BLYP gives rutile SnO2 in P42/mnm a static permittivity of 13.5. In experiments on it, the static permittivity is 13 (cassiterite, natural mineral grains).